According to ωB97M-V//ωB97X-D3(BJ), the gas-phase dissociation AlH3(py)⁻ → AlH2(py) + H⁻ (py: pyridine) (remark: not checked against measurements) has a 0 K dissociation energy of 3.44 eV.